Computed values

When Pb on Y's site in YAG (Y3Al5O12) (Ia-3d) is calculated with HSE, the nearest-neighbor Pb-O distance (charge state +1) is 2.22 Å, the off-center displacement of Pb (charge state +1) is 0.00 Å, the nearest-neighbor Pb-O distance (charge state 0) is 2.35 Å and the off-center displacement of Pb (charge state 0) is 0.00 Å.